Relaxed structures from a DFT study of a vacancy of O at the 180° domain wall on (110) in tetragonal PbTiO3

They can include metastable forms and reference structures, such as a clean host or a free molecule. Learned potentials proposed many of the starting structures, and made any amorphous part.

The defect with the wall at one place (O131Pb44Ti44, charge +2), relaxed in r2SCAN+rVV10:
219
Lattice="8.2658 5.5229 0 -8.2658 5.5229 0 -0.0016 2.7615 30.3827" pbc="T T T"
O -2.073 2.483 0.031
O 2.06 2.483 0.031
O -2.073 8.006 0.03
O 2.06 8.006 0.03
Pb -0.278 1.227 1.424
O -4.061 3.879 1.4
Ti -2.26 3.942 1.37
O 0.072 3.878 1.4
Ti 1.873 3.942 1.37
O 4.205 3.878 1.4
Pb -4.411 6.75 1.424
Pb 3.855 6.75 1.424
Pb -0.278 6.75 1.424
O 0.072 9.402 1.4
Ti -2.26 9.465 1.37
Ti 1.873 9.465 1.37
O -1.948 2.524 2.778
O 2.185 2.524 2.777
O -6.091 5.29 2.764
O -1.958 5.291 2.764
O 2.175 5.291 2.763
O 6.308 5.29 2.765
O -1.948 8.046 2.777
O 2.185 8.046 2.776
O 0.089 1.15 4.128
Pb -4.498 3.926 4.129
Pb -0.365 3.927 4.128
Pb 3.767 3.927 4.129
Ti -6.398 6.683 4.136
O -4.043 6.673 4.126
Ti -2.266 6.683 4.136
O 0.089 6.673 4.125
Ti 1.867 6.683 4.135
O 4.222 6.673 4.125
Ti 6 6.683 4.136
Pb -0.365 9.45 4.128
O -1.953 2.522 5.542
O 2.181 2.523 5.541
O -6.082 5.293 5.532
O -1.951 5.292 5.532
O 2.182 5.292 5.53
O 6.316 5.293 5.534
O -1.954 8.047 5.54
O 2.178 8.047 5.538
Pb -0.368 1.154 6.888
O -4.042 3.911 6.92
Ti -2.272 3.914 6.894
O 0.09 3.912 6.919
Ti 1.859 3.916 6.893
O 4.224 3.914 6.92
Pb -4.499 6.677 6.887
Pb -0.366 6.677 6.886
Pb 3.762 6.677 6.893
Ti -2.273 9.438 6.894
O 0.09 9.436 6.919
Ti 1.859 9.436 6.893
O -1.947 2.536 8.308
O 2.185 2.536 8.303
O -6.082 5.292 8.3
O -1.949 5.294 8.299
O 2.181 5.295 8.296
O 6.318 5.292 8.304
O -1.949 8.057 8.302
O 2.182 8.057 8.299
Pb -4.502 3.904 9.64
Pb -0.366 3.914 9.643
Pb 3.763 3.925 9.641
Ti -6.397 6.676 9.649
Ti -2.261 6.676 9.648
Pb -0.366 9.438 9.643
O 0.097 1.152 9.701
O -4.037 6.675 9.691
O 0.08 6.675 9.685
Ti 1.853 6.676 9.658
O 4.223 6.675 9.684
Ti 5.995 6.675 9.655
O -1.938 2.521 11.077
O 2.209 2.528 11.066
O -6.056 5.298 11.065
O -1.962 5.288 11.07
O 2.184 5.29 11.057
O 6.329 5.305 11.075
O -1.962 8.06 11.071
O 2.183 8.059 11.059
Pb -4.449 6.674 12.3
Ti -2.241 3.911 12.443
Ti 1.862 3.897 12.442
Pb -0.36 6.675 12.383
Pb 3.733 6.675 12.358
Pb 7.897 6.675 12.353
Ti -2.242 9.438 12.444
Ti 1.861 9.453 12.442
O -4.022 3.9 12.514
O 0.088 3.909 12.451
O 0.088 9.441 12.451
O -4.022 9.451 12.513
O -1.932 5.282 13.829
O 2.146 5.29 13.816
O -6.129 8.038 13.843
O -1.932 8.068 13.829
O 2.146 8.062 13.816
O 2.137 10.837 13.842
O 6.381 8.024 13.861
O -1.886 10.85 13.861
Pb -0.271 3.96 15.15
Pb 3.855 4.014 15.132
Pb 3.856 9.334 15.13
Ti -5.881 6.674 15.223
O -4.075 6.675 15.223
O -0.004 6.675 15.182
Ti 1.84 6.674 15.212
O 4.094 6.676 15.176
Ti 5.868 6.675 15.209
Pb -0.272 9.387 15.15
Ti -2.095 6.674 15.251
O 1.993 5.284 16.541
O -6.342 8.019 16.528
O 6.198 8.038 16.538
O 1.992 8.068 16.54
O -2.071 10.834 16.538
O 1.924 10.855 16.529
O -2.069 5.295 16.553
O -2.069 8.054 16.552
Ti 2.192 3.912 17.938
O -4.285 9.421 17.906
Ti 2.192 9.436 17.937
O 3.981 9.45 17.906
Ti -1.917 3.883 17.953
O -0.136 3.916 17.979
O -0.136 9.435 17.978
Ti -1.918 9.466 17.952
Pb 0.322 12.197 18.023
Pb -3.846 6.675 18.102
Pb 0.232 6.674 18.072
Pb 4.34 6.675 18.111
O -2.243 5.298 19.321
O 1.907 5.296 19.311
O -6.371 8.041 19.312
O -2.242 8.05 19.32
O 6.003 8.049 19.32
O 1.907 8.052 19.31
O -2.264 10.822 19.322
O 1.894 10.829 19.313
Pb 0.314 3.906 20.736
Ti -6.056 6.675 20.738
O -4.274 6.674 20.677
Ti -1.916 6.675 20.74
O -0.135 6.674 20.671
Ti 2.202 6.675 20.741
O 3.984 6.674 20.675
Ti 6.348 6.675 20.736
Pb -3.822 9.432 20.748
Pb 0.314 9.443 20.735
Pb 4.444 9.441 20.748
O -0.143 12.197 20.668
O -2.23 5.294 22.085
O 1.899 5.293 22.084
O -6.367 8.056 22.079
O -2.231 8.055 22.083
O 1.898 8.056 22.081
O 6.032 8.057 22.079
O -2.232 10.815 22.082
O 1.9 10.816 22.082
Ti -1.908 3.913 23.495
O -0.14 3.91 23.469
Ti 2.222 3.914 23.495
Pb -3.814 6.677 23.512
Pb 0.316 6.677 23.513
Pb 4.451 6.677 23.508
O -4.275 9.434 23.465
Ti -1.908 9.438 23.495
O -0.14 9.435 23.469
Ti 2.222 9.437 23.495
O 3.991 9.434 23.465
Pb 0.318 12.2 23.511
O -6.361 8.044 24.842
O -2.229 8.044 24.843
O 1.904 8.044 24.843
O 6.036 8.044 24.842
O -2.232 5.292 24.852
O 1.901 5.293 24.851
O -2.233 10.816 24.851
O 1.901 10.816 24.85
Pb 0.317 3.926 26.264
Ti -6.047 6.682 26.255
O -4.269 6.672 26.256
Ti -1.914 6.682 26.256
O -0.136 6.672 26.255
Ti 2.219 6.682 26.255
O 3.997 6.672 26.256
Ti 6.351 6.682 26.255
Pb -3.815 9.449 26.263
Pb 0.317 9.449 26.264
Pb 4.45 9.449 26.263
O -0.136 12.194 26.254
O -2.22 5.288 27.62
O 1.913 5.288 27.619
O -6.363 8.046 27.606
O -2.23 8.046 27.606
O 1.903 8.046 27.606
O 6.036 8.046 27.606
O -2.22 10.811 27.619
O 1.913 10.811 27.619
Ti -1.917 3.942 29.02
O -0.116 3.877 28.984
Pb -3.9 6.751 28.971
Pb 0.233 6.751 28.971
Pb 4.366 6.751 28.971
O -4.249 9.4 28.983
O -0.116 9.4 28.983
O 4.017 9.4 28.983
Ti -6.049 9.465 29.02
Ti -1.917 9.465 29.02
Ti 2.216 9.465 29.02
Pb 0.233 12.274 28.971
O -6.236 8.004 30.352
O -2.103 8.004 30.352
O 2.03 8.004 30.352
O 6.162 8.005 30.352

The defect with the wall at one place (O131Pb44Ti44, charge +2), relaxed in r2SCAN+rVV10:
219
Lattice="8.2658 5.5229 0 -8.2658 5.5229 0 -0.0016 2.7615 30.3827" pbc="T T T"
O -2.056 2.494 0.02
O 2.077 2.493 0.021
O -2.056 8.016 0.021
O 2.077 8.016 0.021
Pb -0.259 1.23 1.449
O -4.042 3.888 1.389
Ti -2.241 3.947 1.382
O 0.091 3.888 1.389
Ti 1.891 3.947 1.382
O 4.224 3.888 1.39
Pb -4.393 6.753 1.45
Pb -0.258 6.753 1.449
Pb 3.873 6.752 1.449
O 0.091 9.411 1.389
Ti -2.241 9.47 1.382
Ti 1.892 9.47 1.382
O -1.931 2.528 2.767
O 2.202 2.529 2.767
O -6.073 5.301 2.751
O -1.94 5.301 2.751
O 2.193 5.301 2.751
O 6.327 5.301 2.753
O -1.931 8.052 2.767
O 2.202 8.051 2.766
O 0.105 1.155 4.116
Ti -6.383 6.688 4.147
O -4.028 6.678 4.114
Ti -2.249 6.687 4.146
O 0.104 6.678 4.114
Ti 1.883 6.687 4.146
O 4.237 6.678 4.113
Ti 6.015 6.687 4.146
Pb -4.483 3.931 4.151
Pb -0.35 3.931 4.151
Pb 3.783 3.931 4.151
Pb -0.35 9.454 4.151
O -1.938 2.528 5.529
O 2.196 2.528 5.527
O -6.069 5.293 5.519
O -1.938 5.292 5.519
O 2.195 5.292 5.518
O 6.329 5.294 5.521
O -1.939 8.052 5.528
O 2.193 8.052 5.527
Pb -0.359 1.155 6.905
O -4.031 3.912 6.905
Ti -2.263 3.915 6.904
O 0.101 3.912 6.903
Ti 1.869 3.917 6.904
O 4.236 3.913 6.905
Pb -4.488 6.677 6.905
Pb -0.355 6.677 6.908
Pb 3.773 6.677 6.912
Ti -2.262 9.437 6.905
O 0.101 9.435 6.905
Ti 1.87 9.436 6.904
O -1.942 2.529 8.291
O 2.192 2.529 8.286
O -6.074 5.293 8.285
O -1.94 5.294 8.284
O 2.191 5.293 8.285
O 6.327 5.291 8.292
O -1.94 8.051 8.289
O 2.189 8.051 8.287
O 0.101 1.148 9.689
Pb -4.496 3.897 9.667
Pb -0.358 3.911 9.669
Pb 3.772 3.921 9.664
Ti -6.392 6.672 9.65
O -4.032 6.668 9.679
Ti -2.256 6.669 9.658
O 0.09 6.67 9.675
Ti 1.863 6.672 9.668
O 4.229 6.669 9.672
Ti 6 6.673 9.657
Pb -0.357 9.428 9.665
O 2.217 2.521 11.045
O -6.06 5.288 11.049
O 2.192 5.283 11.05
O 2.194 8.048 11.047
O -1.931 2.515 11.056
O -1.952 5.281 11.054
O 6.332 5.296 11.064
O -1.951 8.05 11.057
Pb -4.458 6.667 12.307
Pb 7.906 6.671 12.349
Ti -2.255 3.899 12.448
O 0.101 3.891 12.413
Ti 1.865 3.885 12.449
Pb -0.353 6.66 12.389
Pb 3.737 6.669 12.379
Ti -2.246 9.434 12.441
O 0.092 9.426 12.416
O -4.024 3.892 12.462
O -4.014 9.433 12.464
Ti 1.858 9.45 12.45
O -1.925 5.271 13.814
O 2.165 5.272 13.814
O -6.113 8 13.81
O -1.928 8.033 13.817
O 2.151 8.028 13.805
O 6.363 8.001 13.827
O 2.139 10.818 13.826
O -1.879 10.829 13.85
Pb -0.355 3.939 15.215
Pb 3.77 4.017 15.215
O 0.025 6.648 15.199
Ti -5.878 6.677 15.23
O -4.053 6.655 15.237
Ti -2.135 6.67 15.224
Ti 1.826 6.669 15.202
O 4.138 6.663 15.217
Ti 5.898 6.669 15.2
Pb 3.753 9.335 15.209
Pb -0.356 9.394 15.203
O -1.958 5.251 16.538
O -6.22 8.004 16.5
O -1.944 8.017 16.532
O 2.123 8.022 16.542
O 6.393 7.986 16.502
O -1.93 10.803 16.53
O 2.039 10.796 16.513
O 2.126 5.259 16.552
O -4.073 9.357 17.867
O 4.186 9.355 17.86
Ti -2.273 3.927 17.973
O 0.039 3.855 17.958
Ti 1.846 3.933 17.977
Pb -0.223 6.787 18.037
Pb 3.803 6.779 18.008
O 0.021 9.36 17.952
Ti -2.255 9.508 17.966
Ti 1.83 9.499 17.962
Pb -0.208 12.331 18.059
Pb -4.208 6.817 18.159
O -2.184 5.233 19.326
O 2.01 5.232 19.342
O -6.238 7.97 19.266
O -2.155 7.955 19.253
O 2.026 7.973 19.268
O 6.16 7.969 19.258
O 1.981 10.749 19.349
O -2.154 10.753 19.347
O -4.283 6.638 20.684
O -0.151 6.641 20.683
O 3.99 6.645 20.714
Ti -6.104 6.712 20.733
Ti 2.18 6.714 20.736
Ti 6.304 6.717 20.733
O -0.144 12.168 20.668
Pb 0.203 4.006 20.814
Ti -1.956 6.709 20.753
Pb -3.931 9.544 20.813
Pb 0.207 9.521 20.807
Pb 4.328 9.514 20.81
O -2.257 5.286 22.078
O 1.871 5.289 22.088
O -6.383 8.062 22.064
O -2.239 8.064 22.063
O 1.882 8.065 22.067
O 6.027 8.065 22.06
O -2.25 10.813 22.085
O 1.871 10.813 22.088
O -0.157 3.918 23.438
O -4.289 9.441 23.427
O -0.155 9.44 23.443
O 3.977 9.44 23.426
Ti -1.935 3.932 23.508
Ti 2.197 3.933 23.504
Pb -3.838 6.702 23.532
Pb 0.302 6.701 23.529
Pb 4.431 6.7 23.524
Ti -1.932 9.458 23.507
Ti 2.197 9.455 23.504
Pb 0.3 12.223 23.529
O -2.242 5.297 24.844
O 1.897 5.294 24.85
O -6.37 8.044 24.827
O -2.242 8.045 24.827
O 1.898 8.045 24.83
O 6.028 8.046 24.827
O -2.24 10.818 24.85
O 1.895 10.818 24.849
O -4.271 6.678 26.246
O -0.139 6.678 26.246
O -0.139 12.201 26.246
Pb 0.312 3.936 26.295
Ti -6.051 6.69 26.265
Ti -1.918 6.691 26.265
Ti 2.217 6.691 26.266
O 3.996 6.678 26.25
Ti 6.348 6.69 26.266
Pb -3.821 9.459 26.295
Pb 0.312 9.459 26.294
Pb 4.444 9.459 26.297
O -2.216 5.293 27.611
O 1.916 5.294 27.614
O -6.358 8.058 27.594
O -2.225 8.058 27.593
O 1.908 8.057 27.595
O 6.041 8.058 27.594
O -2.216 10.816 27.613
O 1.917 10.817 27.613
Ti -1.906 3.948 29.033
O -0.103 3.883 28.972
Pb -3.892 6.759 29
Pb 0.242 6.758 28.997
Pb 4.374 6.758 28.999
O -4.236 9.406 28.971
O -0.103 9.405 28.972
O 4.029 9.405 28.97
Ti -6.039 9.471 29.032
Ti -1.906 9.471 29.033
Ti 2.227 9.471 29.032
Pb 0.241 12.281 28.998
O -6.219 8.006 30.339
O -2.087 8.006 30.339
O 2.047 8.006 30.339
O 6.18 8.007 30.34
